Computed values

Formula	Symmetry	Method	Calculated band gap [eV]
trigonal hexacyanocobaltic acid	P-31m, no. 162	HSE	6.74